Computed values

| compound | space group | system | functional | remark | result |
|---|---|---|---|---|---|
| sapphire (Al₂O₃) | - | germanium diffusing interstitially, path: the lowest for long-range travel within one plane, charge 0 | DFT-HSE06 | not checked against measurements | migration energy 1.98 eV; pressure derivative of the migration barrier, dE_m/dP 5.8 Å³; strain derivative of the migration barrier for biaxial strain in the (001) plane (tensile positive) -175 meV/%; smallest signed change in migration barrier per unit tensile strain over all orientations, uniaxial stress along [100] -164 meV/%; highest change in migration barrier per unit tensile strain over all orientations, uniaxial stress along [100] 79 meV/% |
| vacuum-separated ZrO₂ (100) slab containing 8 cation planes and constructed from the non-centrosymmetric orthorhombic structure (space group Pca2_1) | - | bulk P along [001], 2 surface oxygen per face per 26 Å² cell replaced, each by 2 fluorine atoms | one-shot HSE06 on r²SCAN+rVV10 orbitals and geometries | not checked against measurements; the k-mesh can miss a band edge | EA (bulk band edge, mean of both faces) 4.52 eV |
| gas-phase dissociative electron attachment e⁻ + AlHMeCl → AlMeCl + H⁻ | - | - | CCSD(T)//ωB97X-D3(BJ) | not checked against measurements | minimum energy thermochemically required for the reaction at 0 K 2.87 eV |
| a free-standing (10-10) film of 6 cation layers cut from wurtzite (P63mc) GaN | - | 2×1 cell, with 1 H2O taken up on each face per 33 Å² cell | r²SCAN on r²SCAN+rVV10 geometries | not checked against measurements | relative energy (bulk P63mc wurtzite plus free H₂O at 0 K set to zero) 106.5 meV per cation |
| gaseous GeBr2 | - | - | PBE0-D3(BJ) | - | μ 1.88 D; E(HOMO) -7.83 eV; calculated HOMO–LUMO gap 4.65 eV; E_ZPVE 4.0 kJ mol⁻¹; S°_298 318 J/(mol K); harmonic vibrational frequency of the most intense IR band 280 cm^-1 |
| monoclinic HfO₂, space group P21/c, with Ce substituted on 12.5% of the cation sublattice | - | relaxed lattice parameters and positions (zero stress), one Hf₂₈Ce₄O₆₄ SQS, no configurational averaging | DFT-PBEsol | not checked against measurements | one third of the trace of the optical dielectric tensor 5.26 |
| the reaction CH3NH* → CH2NH* + H* on Al/Sc-terminated Al3Sc(111) | - | - | r²SCAN+rVV10//rev-vdW-DF2 | the same calculation in rev-vdW-DF2 missed its lab check | activation energy (Ea) relative to the adsorbed reactant state 1.00 eV |
| gas-phase dissociation PtHMe3 → PtMe3 + H | - | - | B2GP-PLYP-D3(BJ)//ωB97X-D3(BJ) | not checked against measurements | bond strength (BDE, 0 K) 2.31 eV |
| orthorhombic TiSi | Pnma | interstitial hydrogen (Hᵢ) | DFT-PBEsol | not checked against measurements | defect formation energy relative to the lowest-energy H site at the Ti-rich limit where a native defect becomes spontaneous 0.34 eV; defect formation energy relative to the lowest-energy H site at the Si-rich limit where a native defect becomes spontaneous 0.00 eV; formation energy above that of the most favorable H site, for chemical potentials at the middle of their allowed range 0.00 eV |
| a-InGaZnO (In:Ga:Zn = 3:1:1) | - | Ga atom (bonded to 5 O at 1.86 to 2.13 Å), defect-free quenched configuration #1 | LAK on r²SCAN geometries | such values missed their lab check; a learned potential made the glass | ⁷¹Ga quadrupolar coupling constant C_Q 11.8 MHz |
| 4H-SiC | - | iron-on-carbon substitution (Fe_C), polytype 4H, Fe relaxed away from the quasi-cubic C position, resembling a vacancy–interstitial pair, 1×10²⁰ neutral defects per cm³ | r²SCAN + T-matrix and Boltzmann transport | this method missed its lab check | 300 K lattice thermal conductivity k⊥c 156 W/mK; κL ∥ c at 300 K 143 W/mK |
| Si2N2O | Cmc21 | F on O's site next to interstitial H, charge -1, spin 1/2, about Cs symmetry, nucleus: N with 3 Si at 1.71 to 1.81 Å, 1.81 Å from the atom with the most spin, mean of 2 alike | PBEsol on HSE06 geometries | this charge is never the stable one | ¹⁴N Fermi contact hyperfine constant 5.01 MHz; axial part b of the ¹⁴N hyperfine interaction (A∥ = a_iso + 2b) 1.09 MHz; e²Qq/h (¹⁴N) -2.18 MHz; atomic spin population (Voronoi partitioning) 0.028 electrons |
| the 180° domain wall on (010) in polar orthorhombic (Pca21) HfO2 | - | with the tetragonal pattern kept and the polar layers shifted by half a cell, at -2% biaxial strain across the polar axis | DFT-r2SCAN | not checked against measurements | γDW 436.6 mJ/m²; domain-wall migration barrier for a one-step shift of the whole wall, with O staying in its cation tetrahedron 125.1 mJ/m²; polarization jump across the domain wall, O kept within its cation tetrahedron 117.5 μC cm⁻² |
| gaseous HfI2 | - | name: hafnium diiodide | PBE0-D3(BJ)//ωB97X-D3(BJ) | - | relative electronic energy of the triplet (singlet = 0) 0.20 eV |
| O(2×2)/Ru(0001) surface with hcp-site O at 1/4 ML coverage | - | surface Ru atom (bonded to 9 Ru, and to I and Ti of the adsorbate; 1.1 Å below the adsorbate-free surface's top heavy atom; one of 2 alike) beside intact adsorbed TiI4, surface coverage 0.99 nm⁻² | PBEsol ΔSCF on r²SCAN+rVV10 geometries | its lab check passed, but had no case like this; partly dissociated, with a bond stretched by over 18%; at best metastable, as a reacted form is lower; a bond of the surface opens | Fermi-referenced Ru 3d5/2 XPS binding energy calibrated to a single measured peak 279.77 eV; Ru 3d5/2 CLS relative to the substrate component -0.23 eV |
| gas-phase dissociation Ta(iPr)F4 → Ta(iPr)F3 + F | - | - | ωB97M-V//ωB97X-D3(BJ) | not checked against measurements | bond strength (BDE, 0 K) 6.04 eV |
| amorphous SiO₂ with a surface OH density of 4.1 nm⁻² | - | etch step (*O)2Si(OH)2 + H3PO4(g) → (*O)Si(OH)2(OPO(OH)2) + *OH (H3PO4 breaking the Si-O back bond; once the site has reacted with 1 H2O), initial coordination shell of the reacting Si: 4 O at 1.61, 1.63, 1.63 and 1.63 Å, scissile bond 1.63 Å, supercell area 1.45 nm² | transition-state theory on HSE06-D3(BJ)//r²SCAN+rVV10 | r2SCAN+rVV10 missed its lab check on barriers; a higher saddle may lie on the way; one patch of a glass that a learned potential made; one site of one small amorphous model; the surface is metastable, as it has a lower form | log10 of the rate of passage through the TS in s⁻¹ per free site from the gas-phase reactant at 1 Torr and 600 °C 0.4; log₁₀[k(25 °C)/s⁻¹] for reaction from the adsorbed complex -7.4; log₁₀[k(250 °C)/s⁻¹] for reaction from the adsorbed complex 1.1; log₁₀[k(600 °C)/s⁻¹] for reaction from the adsorbed complex 5.6 |
| NO adsorbed on Si-terminated ZrSi2(021) (axes c < a < b) | - | - | detailed balance with unit sticking on RPBE//rev-vdW-DF2 | the same calculation in rev-vdW-DF2 missed its lab check on binding energies; the surface itself rearranges | log₁₀ of the desorption rate coefficient in s⁻¹ at 200 °C -3.3; log₁₀ of the desorption rate coefficient in s⁻¹ at 300 °C 0.2; log₁₀ of the desorption rate coefficient in s⁻¹ at 400 °C 2.7 |
| Al-doped m-ZrO₂ (space group P21/c), 6.25 cat.% Al, with 1.56% compensating and 1.56% uncompensated vacancies on the O sites | - | relaxed lattice parameters and positions (zero stress), one Zr₃₀Al₂O₆₂ SQS, no configurational averaging | r²SCAN+rVV10 | not checked against measurements | energy relative to the polar o-phase (Pca2_1) -9.5 meV per formula unit |
| gas-phase dissociation ZnH(NEt2) → ZnH + NEt2 | - | - | r²SCAN-D4//ωB97X-D3(BJ) | not checked against measurements | bond strength (BDE, 0 K) 2.87 eV |
| a-InGaZnO (In:Ga:Zn = 2:1:3) | - | In atom (neighbours O at 2.06, 2.06, 2.08, 2.17 and 2.29 Å; nearest metal Zn at 3.28 Å; 4.36 Å from the defect) at an O vacancy (charge +1; the missing O was bonded to 2 In and 2 Zn; nearest metals Zn at 2.0 Å, In at 2.0 Å, In at 2.4 Å, Zn at 2.8 Å and In at 3.4 Å) | DFT-r2SCAN | not checked against measurements; a learned potential made the glass; it may ionize in a larger cell; this method's Ga and In couplings were 30 to 70% too small in two measured radicals; the isotropic part lacks core polarization; this form is never the stable one in HSE06 | ¹¹⁵In Fermi contact hyperfine coupling 83.3 MHz; ¹¹⁵In A-tensor principal value (smallest by absolute value) 82.4 MHz; ¹¹⁵In A-tensor principal value (middle by absolute value) 83.1 MHz; strongest principal hyperfine coupling to the indium-115 nucleus 84.5 MHz |
| amorphous indium zinc oxide with an atomic In:Zn ratio of 1:3 | - | O atom (bonded to 4 Zn; 3.29 Å from the defect) at interstitial H (charge +1; as a hydroxyl; nearest metals Zn at 2.3 Å, Zn at 2.4 Å, Zn at 2.4 Å, Zn at 2.6 Å and Zn at 2.6 Å) | DFT-r2SCAN | not checked against measurements; a learned potential made the glass; without the cell's charged background, about 0.2 eV higher per unit of positive charge; with the core hole its sign may differ | initial-state O 1s binding energy relative to the average for oxygen in the defect-free film 0.31 eV; initial-state O 1s core-level binding energy shift relative to the same atom in the defect-free structure 0.04 eV |
| gaseous NbCl⁺ | - | quartet, cation of: niobium monochloride | ωB97X-D3(BJ) | - | charge on the Nb atom from Hirshfeld population analysis (HPA) 1.01 e; charge on the Cl atom from Hirshfeld population analysis (HPA) -0.01 e; Hirshfeld spin density on Nb 2.97; Hirshfeld spin density on Cl 0.03 |
| 180° domain wall on the (112̄0) plane in wurtzite LiI | - | armchair IDB, -3% biaxial strain in the c-plane | DFT-PBEsol | not checked against measurements | γDW 36.4 mJ/m²; activation energy per unit area for moving the entire domain wall one step 41.4 mJ/m²; ΔP between the adjacent domains 49.8 μC cm⁻² |